Relaxed structures from a DFT study of W at the Σ5 (001) twist grain boundary in fcc Ir

They can include metastable forms and reference structures, such as a clean host or a free molecule. Learned potentials proposed many of the starting structures, and made any amorphous part.

A periodic cell (Ir139W), relaxed in r2SCAN with the first 20 atoms held:
140
Lattice="6.0794 6.0794 0 -6.0794 6.0794 0 -1.2228 -2.4329 27.4378" pbc="T T T"
Ir -0.001 0.001 0.864
Ir -0.001 6.08 0.864
Ir -1.23 2.445 1.172
Ir 1.23 3.635 1.172
Ir -2.444 4.85 1.172
Ir 3.635 4.849 1.172
Ir -3.634 7.31 1.171
Ir 2.445 7.31 1.171
Ir -1.23 8.524 1.172
Ir 1.23 9.714 1.172
Ir -1.815 -0.624 26.271
Ir -0.621 1.839 26.271
Ir -3.026 3.052 26.274
Ir 3.053 3.052 26.274
Ir -5.492 4.243 26.271
Ir 0.587 4.243 26.271
Ir -1.815 5.455 26.271
Ir -0.621 7.919 26.271
Ir -4.259 6.686 26.572
Ir 1.82 6.686 26.572
Ir 0.606 1.808 3
Ir -3.039 3.038 3.04
Ir 3.04 3.038 3.041
Ir -0.605 4.266 3.001
Ir -4.267 5.471 3.002
Ir 1.812 5.471 3.002
Ir -1.811 6.684 3.002
Ir 4.269 6.683 3.002
Ir 0.606 7.887 3
Ir -0.605 10.345 3.001
Ir 0.001 -0.005 4.941
Ir -1.204 2.429 4.939
Ir 1.205 3.64 4.939
Ir -2.433 4.87 4.939
Ir 3.646 4.87 4.939
Ir 0.001 6.075 4.941
Ir -3.644 7.279 4.939
Ir 2.435 7.279 4.939
Ir -1.203 8.509 4.939
Ir 1.206 9.72 4.939
Ir 0.624 1.814 6.86
Ir -3.038 3.033 6.861
Ir 3.041 3.033 6.862
Ir -0.622 4.251 6.861
Ir -4.257 5.451 6.862
Ir 1.822 5.451 6.861
Ir -1.82 6.694 6.861
Ir 4.259 6.694 6.859
Ir 0.624 7.894 6.86
Ir -0.621 10.33 6.862
Ir 0.001 -0.01 8.782
Ir -1.202 2.425 8.784
Ir 1.206 3.636 8.783
Ir -2.432 4.864 8.784
Ir 3.646 4.866 8.783
Ir 0.001 6.071 8.78
Ir -3.645 7.272 8.783
Ir 2.436 7.274 8.783
Ir -1.204 8.504 8.783
Ir 1.206 9.716 8.784
Ir -1.808 0.595 10.722
Ir 0.608 1.799 10.724
Ir -3.038 3.025 10.682
Ir 3.041 3.022 10.682
Ir -0.605 4.256 10.722
Ir -4.267 5.461 10.723
Ir 1.815 5.461 10.719
Ir -1.811 6.674 10.724
Ir 0.605 7.876 10.721
Ir -0.605 10.337 10.722
Ir -4.853 3.613 12.543
Ir 1.232 3.628 12.548
Ir 3.636 4.831 12.547
Ir -1.229 2.435 12.553
Ir -2.448 4.833 12.553
Ir -3.629 7.301 12.556
Ir 2.454 7.295 12.555
Ir -1.227 8.51 12.552
Ir 0.008 -0.011 12.848
Ir 0.007 6.048 12.829
Ir -3.046 3.039 14.59
Ir 3.032 3.057 14.625
Ir -0.588 1.829 14.896
Ir -5.46 4.299 14.889
Ir 0.582 4.296 14.886
Ir -1.822 5.494 14.886
Ir 4.272 5.521 14.868
Ir -4.277 6.694 14.896
Ir 1.79 6.691 14.89
Ir -0.598 7.895 14.896
Ir -2.423 1.227 16.715
Ir 1.243 2.461 16.718
Ir -1.23 3.661 16.717
Ir -3.662 4.846 16.722
Ir 2.448 4.859 16.709
Ir -2.432 7.338 16.717
Ir 1.203 8.524 16.722
W -1.239 9.758 16.651
Ir -0.008 -0.004 16.764
Ir -0.03 6.109 16.76
Ir -1.835 -0.61 18.648
Ir 3.046 3.057 18.643
Ir -5.493 4.247 18.646
Ir -0.605 1.845 18.657
Ir -3.047 3.045 18.654
Ir 0.603 4.262 18.653
Ir -1.848 5.487 18.659
Ir -4.251 6.694 18.662
Ir 1.831 6.692 18.661
Ir -0.615 7.932 18.655
Ir -0.005 -0.004 20.58
Ir -2.439 1.244 20.589
Ir -4.876 2.433 20.576
Ir 1.192 2.423 20.592
Ir -1.22 3.662 20.571
Ir -3.636 4.88 20.595
Ir 2.429 4.869 20.576
Ir 0.005 6.067 20.6
Ir -2.429 7.314 20.576
Ir -1.223 9.741 20.575
Ir -1.825 -0.594 22.5
Ir -0.613 1.819 22.503
Ir -3.054 3.046 22.498
Ir 3.025 3.048 22.493
Ir -5.464 4.257 22.499
Ir 0.615 4.259 22.503
Ir -1.828 5.487 22.504
Ir -4.26 6.692 22.508
Ir 1.822 6.692 22.509
Ir -0.615 7.9 22.5
Ir 0.008 0.003 24.444
Ir -2.447 1.217 24.441
Ir -4.865 2.425 24.44
Ir 1.214 2.427 24.439
Ir -1.221 3.648 24.402
Ir -3.651 4.874 24.438
Ir 2.428 4.876 24.44
Ir 0.004 6.083 24.442
Ir -2.45 7.298 24.443
Ir -1.222 9.727 24.401

A periodic cell (Ir139W), relaxed in r2SCAN with the first 20 atoms held:
140
Lattice="6.0794 6.0794 0 -6.0794 6.0794 0 -1.2228 -2.4329 27.4378" pbc="T T T"
Ir -0.001 0.001 0.864
Ir -0.001 6.08 0.864
Ir -1.23 2.445 1.172
Ir 1.23 3.635 1.172
Ir -2.444 4.85 1.172
Ir 3.635 4.849 1.172
Ir -3.634 7.31 1.171
Ir 2.445 7.31 1.171
Ir -1.23 8.524 1.172
Ir 1.23 9.714 1.172
Ir -1.815 -0.624 26.271
Ir -0.621 1.839 26.271
Ir -3.026 3.052 26.274
Ir 3.053 3.052 26.274
Ir -5.492 4.243 26.271
Ir 0.587 4.243 26.271
Ir -1.815 5.455 26.271
Ir -0.621 7.919 26.271
Ir -4.259 6.686 26.572
Ir 1.82 6.686 26.572
Ir 0.604 1.811 3
Ir -3.042 3.04 3.04
Ir 3.038 3.04 3.04
Ir -0.607 4.268 3.001
Ir -4.27 5.473 3.002
Ir 1.81 5.473 3.001
Ir -1.813 6.686 3.001
Ir 4.266 6.686 3.002
Ir 0.604 7.89 3
Ir -0.607 10.348 3.001
Ir -0.004 0.001 4.941
Ir -1.208 2.435 4.939
Ir 1.201 3.646 4.939
Ir -2.438 4.875 4.939
Ir 3.641 4.876 4.939
Ir -0.004 6.08 4.941
Ir -3.648 7.285 4.939
Ir 2.43 7.285 4.939
Ir -1.208 8.515 4.939
Ir 1.2 9.726 4.939
Ir 0.617 1.822 6.861
Ir -3.045 3.041 6.862
Ir 3.034 3.041 6.862
Ir -0.628 4.259 6.862
Ir -4.264 5.458 6.861
Ir 1.815 5.459 6.861
Ir -1.827 6.702 6.861
Ir 4.253 6.703 6.86
Ir 0.617 7.902 6.86
Ir -0.628 10.339 6.862
Ir -0.007 0.001 8.78
Ir -1.213 2.433 8.784
Ir 1.195 3.647 8.782
Ir -2.442 4.876 8.784
Ir 3.638 4.877 8.782
Ir -0.008 6.081 8.781
Ir -3.653 7.286 8.783
Ir 2.427 7.284 8.784
Ir -1.212 8.515 8.784
Ir 1.197 9.725 8.783
Ir -1.823 0.609 10.721
Ir 0.596 1.815 10.725
Ir -3.05 3.041 10.682
Ir 3.025 3.042 10.682
Ir -0.616 4.271 10.725
Ir -4.282 5.478 10.72
Ir 1.801 5.475 10.722
Ir -1.821 6.688 10.721
Ir 0.597 7.89 10.723
Ir -0.616 10.348 10.72
Ir -2.468 4.856 12.542
Ir 3.626 4.85 12.548
Ir -1.244 8.524 12.547
Ir -1.241 2.449 12.554
Ir -4.861 3.633 12.553
Ir 1.224 3.637 12.553
Ir -3.644 7.313 12.553
Ir 2.441 7.314 12.554
Ir -0.027 -0.004 12.826
Ir -0.005 6.075 12.848
Ir -3.049 3.041 14.59
Ir 3.045 3.04 14.624
Ir -0.598 1.814 14.892
Ir -5.477 4.28 14.894
Ir 0.605 4.268 14.899
Ir -1.785 5.454 14.886
Ir 4.291 5.49 14.885
Ir -4.274 6.671 14.889
Ir 1.822 6.658 14.89
Ir -0.568 7.88 14.873
Ir -2.427 1.22 16.723
Ir 1.259 2.423 16.714
Ir -1.244 3.654 16.716
Ir 2.454 4.834 16.72
Ir -3.641 4.874 16.723
W -2.41 7.311 16.651
Ir 1.225 8.494 16.713
Ir -1.226 9.704 16.706
Ir 0.023 0.024 16.761
Ir -0.011 6.082 16.764
Ir 3.05 3.023 18.643
Ir -1.838 5.489 18.647
Ir -0.616 7.905 18.647
Ir -1.826 -0.608 18.654
Ir -0.599 1.84 18.659
Ir -3.04 3.04 18.653
Ir -5.471 4.242 18.653
Ir 0.609 4.243 18.654
Ir -4.232 6.689 18.664
Ir 1.84 6.678 18.664
Ir -0.009 -0.017 20.599
Ir -2.425 1.221 20.579
Ir -4.857 2.429 20.59
Ir 1.214 2.421 20.578
Ir -1.207 3.636 20.588
Ir -3.643 4.864 20.575
Ir 2.426 4.876 20.59
Ir -0.001 6.073 20.581
Ir -2.424 7.304 20.582
Ir -1.217 9.731 20.569
Ir -1.819 -0.597 22.503
Ir -0.611 1.815 22.505
Ir -3.053 3.041 22.498
Ir 3.03 3.042 22.493
Ir -5.46 4.249 22.505
Ir 0.619 4.251 22.504
Ir -1.822 5.48 22.499
Ir -4.253 6.686 22.504
Ir 1.825 6.685 22.508
Ir -0.612 7.892 22.501
Ir 0.009 0.003 24.442
Ir -2.448 1.214 24.447
Ir -4.863 2.418 24.44
Ir 1.217 2.421 24.44
Ir -1.222 3.646 24.399
Ir -3.65 4.873 24.439
Ir 2.432 4.87 24.438
Ir 0.01 6.08 24.445
Ir -2.447 7.294 24.444
Ir -1.22 9.725 24.4

A periodic cell (Ir139W), relaxed in r2SCAN with the first 20 atoms held:
140
Lattice="6.0794 6.0794 0 -6.0794 6.0794 0 -1.2228 -2.4329 27.4378" pbc="T T T"
Ir -0.001 0.001 0.864
Ir -0.001 6.08 0.864
Ir -1.23 2.445 1.172
Ir 1.23 3.635 1.172
Ir -2.444 4.85 1.172
Ir 3.635 4.849 1.172
Ir -3.634 7.31 1.171
Ir 2.445 7.31 1.171
Ir -1.23 8.524 1.172
Ir 1.23 9.714 1.172
Ir -1.815 -0.624 26.271
Ir -0.621 1.839 26.271
Ir -3.026 3.052 26.274
Ir 3.053 3.052 26.274
Ir -5.492 4.243 26.271
Ir 0.587 4.243 26.271
Ir -1.815 5.455 26.271
Ir -0.621 7.919 26.271
Ir -4.259 6.686 26.572
Ir 1.82 6.686 26.572
Ir 0.607 1.813 3.001
Ir -3.038 3.042 3.04
Ir 3.04 3.042 3.04
Ir -0.604 4.271 3.001
Ir -4.266 5.476 3.002
Ir 1.814 5.475 3.002
Ir -1.81 6.688 3.001
Ir 4.27 6.688 3.002
Ir 0.607 7.892 3.001
Ir -0.604 10.35 3
Ir 0.002 0.006 4.941
Ir -1.202 2.44 4.939
Ir 1.206 3.651 4.939
Ir -2.432 4.88 4.939
Ir 3.647 4.88 4.939
Ir 0.002 6.085 4.941
Ir -3.642 7.289 4.939
Ir 2.437 7.289 4.939
Ir -1.202 8.519 4.939
Ir 1.207 9.731 4.939
Ir 0.625 1.829 6.861
Ir -3.037 3.047 6.861
Ir 3.042 3.047 6.862
Ir -0.62 4.265 6.861
Ir -4.256 5.465 6.86
Ir 1.824 5.465 6.861
Ir -1.818 6.709 6.86
Ir 4.261 6.708 6.861
Ir 0.626 7.909 6.86
Ir -0.62 10.346 6.861
Ir 0.004 0.01 8.782
Ir -1.201 2.443 8.784
Ir 1.209 3.655 8.783
Ir -2.431 4.885 8.783
Ir 3.649 4.887 8.783
Ir 0.003 6.089 8.78
Ir -3.642 7.293 8.784
Ir 2.436 7.295 8.784
Ir -1.201 8.523 8.782
Ir 1.207 9.734 8.784
Ir -1.808 0.619 10.723
Ir 0.611 1.824 10.722
Ir -3.035 3.053 10.682
Ir 3.045 3.057 10.682
Ir -0.599 4.285 10.721
Ir -4.267 5.485 10.722
Ir 1.816 5.485 10.723
Ir -1.811 6.699 10.719
Ir 0.611 7.905 10.721
Ir -0.602 10.361 10.723
Ir -1.219 2.469 12.543
Ir -3.628 7.328 12.549
Ir -1.223 8.533 12.549
Ir -4.842 3.647 12.553
Ir 1.236 3.651 12.552
Ir -2.447 4.864 12.552
Ir 3.636 4.858 12.552
Ir 2.455 7.325 12.555
Ir 0.002 0.009 12.847
Ir 0.002 6.108 12.828
Ir -3.046 3.041 14.589
Ir 3.033 3.023 14.626
Ir -0.634 1.78 14.891
Ir -5.508 4.25 14.893
Ir 0.582 4.263 14.893
Ir -1.804 5.469 14.892
Ir 4.263 5.466 14.896
Ir -4.284 6.638 14.868
Ir 1.808 6.667 14.884
Ir -0.598 7.861 14.888
W 1.229 2.401 16.649
Ir -2.432 1.232 16.722
Ir -1.212 3.633 16.721
Ir 2.417 4.819 16.716
Ir -3.672 4.85 16.715
Ir -2.463 7.297 16.71
Ir 1.219 8.496 16.72
Ir -1.253 9.697 16.714
Ir -0.002 0.007 16.764
Ir 0.02 6.053 16.761
Ir -0.597 1.832 18.648
Ir 3.018 3.021 18.643
Ir -1.841 -0.615 18.654
Ir -3.046 3.032 18.654
Ir -5.485 4.233 18.656
Ir 0.603 4.225 18.657
Ir -1.845 5.467 18.653
Ir -4.258 6.689 18.655
Ir 1.835 6.672 18.666
Ir -0.615 7.897 18.652
Ir -0.003 -0.012 20.58
Ir -2.449 1.208 20.595
Ir -4.878 2.416 20.579
Ir 1.204 2.416 20.583
Ir -1.222 3.644 20.569
Ir -3.647 4.844 20.589
Ir 2.424 4.853 20.576
Ir -0.014 6.076 20.599
Ir -2.433 7.299 20.576
Ir -1.209 9.734 20.584
Ir -1.826 -0.603 22.504
Ir -0.616 1.809 22.5
Ir -3.058 3.039 22.499
Ir 3.024 3.037 22.493
Ir -5.467 4.246 22.504
Ir 0.615 4.246 22.5
Ir -1.829 5.477 22.505
Ir -4.261 6.683 22.505
Ir 1.821 6.683 22.509
Ir -0.615 7.886 22.503
Ir 0.008 -0.001 24.445
Ir -2.449 1.215 24.442
Ir -4.866 2.419 24.445
Ir 1.214 2.42 24.441
Ir -1.221 3.642 24.399
Ir -3.653 4.87 24.438
Ir 2.428 4.87 24.439
Ir 0.011 6.078 24.444
Ir -2.45 7.292 24.444
Ir -1.223 9.72 24.399

A periodic cell (Ir139W), relaxed in r2SCAN with the first 20 atoms held:
140
Lattice="6.0794 6.0794 0 -6.0794 6.0794 0 -1.2228 -2.4329 27.4378" pbc="T T T"
Ir -0.001 0.001 0.864
Ir -0.001 6.08 0.864
Ir -1.23 2.445 1.172
Ir 1.23 3.635 1.172
Ir -2.444 4.85 1.172
Ir 3.635 4.849 1.172
Ir -3.634 7.31 1.171
Ir 2.445 7.31 1.171
Ir -1.23 8.524 1.172
Ir 1.23 9.714 1.172
Ir -1.815 -0.624 26.271
Ir -0.621 1.839 26.271
Ir -3.026 3.052 26.274
Ir 3.053 3.052 26.274
Ir -5.492 4.243 26.271
Ir 0.587 4.243 26.271
Ir -1.815 5.455 26.271
Ir -0.621 7.919 26.271
Ir -4.259 6.686 26.572
Ir 1.82 6.686 26.572
Ir 0.609 1.81 3
Ir -3.037 3.036 3.042
Ir 3.043 3.04 3.041
Ir -0.602 4.268 3.001
Ir -4.264 5.473 3.002
Ir 1.813 5.473 3.002
Ir -1.809 6.689 3.003
Ir 4.273 6.686 3.001
Ir 0.609 7.891 2.996
Ir -0.6 10.349 3.002
Ir 0.007 0.001 4.945
Ir -1.197 2.435 4.944
Ir 1.21 3.647 4.943
Ir -2.429 4.878 4.937
Ir 3.651 4.876 4.938
Ir 0.005 6.082 4.94
Ir -3.639 7.286 4.942
Ir 2.441 7.284 4.939
Ir -1.198 8.517 4.939
Ir 1.213 9.725 4.94
Ir -3.043 3.05 6.849
Ir 1.84 5.475 6.847
Ir 0.631 1.822 6.859
Ir 3.046 3.039 6.868
Ir -0.611 4.257 6.867
Ir -4.251 5.46 6.866
Ir -1.799 6.695 6.852
Ir 4.27 6.703 6.864
Ir 0.631 7.904 6.863
Ir -0.621 10.326 6.851
Ir 0.019 0.015 8.791
Ir -1.182 2.429 8.785
Ir 1.21 3.632 8.794
Ir -2.425 4.878 8.788
Ir 3.657 4.876 8.788
Ir 0.009 6.079 8.781
Ir -3.65 7.292 8.794
Ir 2.448 7.278 8.782
Ir -1.19 8.519 8.784
Ir 1.223 9.729 8.788
Ir -1.774 0.614 10.726
Ir -3.009 3.015 10.682
Ir 3.038 3.037 10.678
Ir -0.589 4.248 10.719
Ir -4.26 5.496 10.732
Ir 1.804 5.466 10.721
Ir -1.808 6.703 10.726
Ir 0.622 7.896 10.721
Ir -0.575 10.368 10.724
W 0.64 1.807 10.792
Ir -1.221 2.451 12.548
Ir -2.429 4.838 12.546
Ir 3.653 4.85 12.543
Ir -1.205 8.541 12.548
Ir -4.82 3.63 12.555
Ir 1.263 3.667 12.553
Ir -3.592 7.318 12.573
Ir 2.458 7.304 12.555
Ir 0.019 0 12.817
Ir 0.002 6.078 12.853
Ir -3.075 3.041 14.617
Ir 3.024 3.041 14.597
Ir -0.619 1.805 14.892
Ir -5.499 4.266 14.894
Ir 0.565 4.262 14.898
Ir -1.828 5.488 14.885
Ir 4.257 5.483 14.886
Ir -4.296 6.673 14.89
Ir 1.787 6.67 14.884
Ir -0.614 7.883 14.891
Ir -2.451 1.221 16.718
Ir 1.212 2.428 16.719
Ir -1.25 3.643 16.716
Ir -3.667 4.854 16.723
Ir 2.413 4.851 16.718
Ir -2.451 7.303 16.72
Ir 1.211 8.508 16.72
Ir -1.246 9.724 16.714
Ir -0.021 -0.002 16.761
Ir -0.019 6.078 16.761
Ir -1.853 -0.607 18.658
Ir -0.621 1.831 18.657
Ir -3.055 3.037 18.654
Ir 3.023 3.037 18.653
Ir -5.488 4.243 18.658
Ir 0.592 4.244 18.657
Ir -1.85 5.473 18.658
Ir -4.26 6.682 18.665
Ir 1.818 6.684 18.664
Ir -0.62 7.912 18.657
Ir -0.011 -0.009 20.587
Ir -2.438 1.223 20.581
Ir -4.883 2.421 20.581
Ir 1.197 2.421 20.581
Ir -1.229 3.654 20.574
Ir -3.66 4.862 20.581
Ir 2.42 4.862 20.58
Ir -0.011 6.071 20.588
Ir -2.439 7.303 20.582
Ir -1.23 9.732 20.573
Ir -1.832 -0.599 22.503
Ir -0.62 1.813 22.504
Ir -3.06 3.042 22.497
Ir 3.018 3.042 22.498
Ir -5.47 4.251 22.503
Ir 0.61 4.251 22.503
Ir -1.832 5.48 22.503
Ir -4.265 6.686 22.509
Ir 1.815 6.687 22.508
Ir -0.621 7.892 22.504
Ir 0.004 0 24.444
Ir -2.453 1.215 24.443
Ir -4.868 2.422 24.44
Ir 1.212 2.422 24.441
Ir -1.225 3.645 24.4
Ir -3.654 4.873 24.44
Ir 2.425 4.873 24.44
Ir 0.004 6.08 24.445
Ir -2.452 7.294 24.442
Ir -1.224 9.724 24.4

A periodic cell (Ir139W), relaxed in r2SCAN with the first 20 atoms held:
140
Lattice="6.0794 6.0794 0 -6.0794 6.0794 0 -1.2228 -2.4329 27.4378" pbc="T T T"
Ir -0.001 0.001 0.864
Ir -0.001 6.08 0.864
Ir -1.23 2.445 1.172
Ir 1.23 3.635 1.172
Ir -2.444 4.85 1.172
Ir 3.635 4.849 1.172
Ir -3.634 7.31 1.171
Ir 2.445 7.31 1.171
Ir -1.23 8.524 1.172
Ir 1.23 9.714 1.172
Ir -1.815 -0.624 26.271
Ir -0.621 1.839 26.271
Ir -3.026 3.052 26.274
Ir 3.053 3.052 26.274
Ir -5.492 4.243 26.271
Ir 0.587 4.243 26.271
Ir -1.815 5.455 26.271
Ir -0.621 7.919 26.271
Ir -4.259 6.686 26.572
Ir 1.82 6.686 26.572
Ir 0.609 1.81 3
Ir -3.037 3.04 3.04
Ir 3.042 3.04 3.04
Ir -0.602 4.268 3.001
Ir -4.263 5.473 3.002
Ir 1.815 5.473 3.002
Ir -1.807 6.686 3.001
Ir 4.271 6.686 3.001
Ir 0.609 7.89 3.001
Ir -0.602 10.348 3.001
Ir 0.007 0 4.941
Ir -1.198 2.434 4.939
Ir 1.21 3.645 4.939
Ir -2.428 4.875 4.939
Ir 3.652 4.875 4.939
Ir 0.006 6.079 4.941
Ir -3.638 7.284 4.939
Ir 2.441 7.283 4.939
Ir -1.198 8.513 4.939
Ir 1.211 9.724 4.939
Ir 0.631 1.821 6.862
Ir -3.031 3.039 6.862
Ir 3.049 3.039 6.862
Ir -0.614 4.257 6.862
Ir -4.249 5.457 6.862
Ir 1.83 5.456 6.861
Ir -1.812 6.701 6.86
Ir 4.268 6.7 6.861
Ir 0.632 7.9 6.861
Ir -0.613 10.337 6.86
Ir 0.012 -0.001 8.782
Ir -1.191 2.432 8.783
Ir 1.218 3.646 8.784
Ir -2.423 4.873 8.783
Ir 3.656 4.874 8.784
Ir 0.011 6.078 8.781
Ir -3.635 7.283 8.784
Ir 2.445 7.282 8.783
Ir -1.193 8.512 8.783
Ir 1.216 9.723 8.784
Ir -1.797 0.605 10.723
Ir 0.621 1.81 10.725
Ir -3.02 3.036 10.682
Ir 3.056 3.037 10.683
Ir -0.591 4.266 10.725
Ir -4.254 5.471 10.721
Ir 1.827 5.471 10.72
Ir -1.794 6.681 10.72
Ir 0.621 7.892 10.721
Ir -0.592 10.349 10.723
Ir -4.829 3.636 12.548
Ir -3.605 7.302 12.545
Ir -1.216 2.444 12.553
Ir 1.248 3.631 12.554
Ir -2.429 4.845 12.55
Ir 3.646 4.843 12.552
Ir 2.459 7.307 12.551
Ir -1.21 8.527 12.553
Ir 0.014 0 12.846
Ir 0.035 6.079 12.828
Ir -3.058 3.042 14.627
Ir 3.036 3.04 14.59
Ir -0.621 1.81 14.901
Ir -5.528 4.278 14.87
Ir 0.581 4.264 14.889
Ir -1.82 5.49 14.89
Ir 4.243 5.502 14.892
Ir -4.308 6.706 14.886
Ir 1.776 6.67 14.884
Ir -0.618 7.878 14.896
W -3.685 4.845 16.649
Ir -2.471 1.243 16.72
Ir 1.232 2.424 16.719
Ir -1.27 3.654 16.711
Ir 2.411 4.858 16.723
Ir -2.454 7.284 16.722
Ir 1.215 8.533 16.708
Ir -1.236 9.743 16.71
Ir 0.001 0 16.765
Ir -0.034 6.058 16.76
Ir -3.063 3.054 18.643
Ir -5.474 4.254 18.647
Ir -1.853 -0.599 18.656
Ir -0.62 1.834 18.653
Ir 3.026 3.038 18.654
Ir 0.588 4.238 18.659
Ir -1.862 5.469 18.656
Ir -4.255 6.671 18.655
Ir 1.812 6.688 18.66
Ir -0.62 7.916 18.653
Ir -0.008 -0.009 20.581
Ir -2.431 1.213 20.59
Ir -4.881 2.426 20.576
Ir 1.188 2.441 20.596
Ir -1.232 3.656 20.571
Ir -3.66 4.863 20.582
Ir 2.419 4.866 20.579
Ir 0 6.08 20.598
Ir -2.441 7.302 20.574
Ir -1.242 9.727 20.583
Ir -1.832 -0.595 22.502
Ir -0.62 1.814 22.505
Ir -3.062 3.042 22.493
Ir 3.021 3.045 22.499
Ir -5.469 4.253 22.5
Ir 0.611 4.251 22.504
Ir -1.833 5.483 22.5
Ir -4.264 6.689 22.504
Ir 1.813 6.687 22.507
Ir -0.621 7.896 22.505
Ir 0.005 0.001 24.444
Ir -2.456 1.216 24.443
Ir -4.868 2.423 24.44
Ir 1.213 2.422 24.439
Ir -1.225 3.647 24.4
Ir -3.654 4.873 24.44
Ir 2.426 4.875 24.444
Ir 0.003 6.078 24.443
Ir -2.452 7.295 24.443
Ir -1.224 9.729 24.399

A periodic cell (Ir139W), relaxed in r2SCAN with the first 20 atoms held:
140
Lattice="6.0794 6.0794 0 -6.0794 6.0794 0 -1.2228 -2.4329 27.4378" pbc="T T T"
Ir -0.001 0.001 0.864
Ir -0.001 6.08 0.864
Ir -1.23 2.445 1.172
Ir 1.23 3.635 1.172
Ir -2.444 4.85 1.172
Ir 3.635 4.849 1.172
Ir -3.634 7.31 1.171
Ir 2.445 7.31 1.171
Ir -1.23 8.524 1.172
Ir 1.23 9.714 1.172
Ir -1.815 -0.624 26.271
Ir -0.621 1.839 26.271
Ir -3.026 3.052 26.274
Ir 3.053 3.052 26.274
Ir -5.492 4.243 26.271
Ir 0.587 4.243 26.271
Ir -1.815 5.455 26.271
Ir -0.621 7.919 26.271
Ir -4.259 6.686 26.572
Ir 1.82 6.686 26.572
Ir 0.607 1.807 2.999
Ir -3.04 3.038 3.04
Ir 3.037 3.037 3.042
Ir -0.604 4.269 3.001
Ir -4.266 5.471 3.001
Ir 1.815 5.47 2.999
Ir -1.811 6.684 3.002
Ir 4.27 6.682 3.002
Ir 0.609 7.889 3.002
Ir -0.603 10.345 3.002
Ir 0.003 -0.006 4.945
Ir -1.202 2.43 4.938
Ir 1.205 3.641 4.94
Ir -2.431 4.87 4.942
Ir 3.647 4.867 4.939
Ir 0.004 6.076 4.939
Ir -3.642 7.278 4.943
Ir 2.439 7.278 4.939
Ir -1.201 8.509 4.939
Ir 1.208 9.721 4.943
Ir 3.052 3.045 6.849
Ir -0.602 4.241 6.847
Ir 4.248 6.701 6.85
Ir 0.627 1.811 6.865
Ir -3.038 3.035 6.869
Ir -4.256 5.451 6.86
Ir 1.826 5.451 6.864
Ir -1.82 6.691 6.866
Ir 0.619 7.882 6.853
Ir -0.618 10.331 6.866
Ir 0.017 -0.017 8.791
Ir -1.201 2.423 8.788
Ir 1.201 3.632 8.783
Ir -2.445 4.871 8.794
Ir 3.651 4.858 8.788
Ir 0.002 6.072 8.781
Ir -3.647 7.263 8.786
Ir 2.443 7.271 8.785
Ir -1.199 8.505 8.788
Ir 1.217 9.731 8.794
Ir -1.789 0.576 10.723
Ir 0.617 1.776 10.727
Ir -3.039 3.044 10.679
Ir 3.02 3.009 10.683
Ir -0.61 4.277 10.721
Ir 1.819 5.459 10.72
Ir -1.828 6.671 10.719
Ir 0.626 7.889 10.728
Ir -0.581 10.341 10.733
W -4.272 5.442 10.791
Ir -1.223 2.426 12.542
Ir -3.623 7.302 12.55
Ir -1.235 8.509 12.548
Ir -4.838 3.598 12.571
Ir 1.228 3.627 12.553
Ir -2.413 4.818 12.553
Ir 3.631 4.82 12.554
Ir 2.468 7.289 12.55
Ir 0.007 -0.018 12.819
Ir 0.005 6.077 12.853
Ir -3.044 3.05 14.596
Ir 3.034 3.071 14.617
Ir -0.606 1.819 14.892
Ir -5.492 4.288 14.894
Ir 0.583 4.286 14.888
Ir -1.823 5.51 14.896
Ir 4.262 5.496 14.891
Ir -4.283 6.691 14.886
Ir 1.795 6.687 14.885
Ir -0.602 7.904 14.892
Ir -2.442 1.238 16.72
Ir 1.221 2.444 16.717
Ir -1.237 3.66 16.713
Ir -3.658 4.867 16.722
Ir 2.421 4.867 16.722
Ir -2.445 7.321 16.723
Ir 1.224 8.523 16.718
Ir -1.234 9.74 16.717
Ir -0.009 0.02 16.761
Ir -0.008 6.095 16.761
Ir -1.843 -0.595 18.659
Ir -0.614 1.846 18.659
Ir 3.031 3.049 18.654
Ir -3.049 3.05 18.653
Ir -5.482 4.255 18.657
Ir 0.6 4.257 18.657
Ir -1.843 5.484 18.657
Ir -4.254 6.694 18.665
Ir 1.827 6.694 18.664
Ir -0.613 7.923 18.658
Ir -0.005 0 20.587
Ir -2.433 1.233 20.581
Ir -4.877 2.431 20.583
Ir 1.203 2.43 20.581
Ir -1.224 3.662 20.573
Ir -3.654 4.872 20.581
Ir 2.425 4.872 20.581
Ir -0.005 6.079 20.588
Ir -2.432 7.312 20.581
Ir -1.224 9.742 20.574
Ir -1.828 -0.592 22.504
Ir -0.616 1.82 22.503
Ir -3.056 3.049 22.497
Ir 3.023 3.048 22.497
Ir -5.466 4.258 22.504
Ir 0.614 4.257 22.503
Ir -1.827 5.487 22.504
Ir -4.26 6.693 22.508
Ir 1.819 6.694 22.509
Ir -0.617 7.899 22.504
Ir 0.007 0.004 24.445
Ir -2.45 1.218 24.443
Ir -4.866 2.426 24.44
Ir 1.213 2.426 24.44
Ir -1.222 3.648 24.4
Ir -3.652 4.877 24.439
Ir 2.427 4.876 24.439
Ir 0.007 6.083 24.445
Ir -2.45 7.298 24.443
Ir -1.222 9.728 24.4
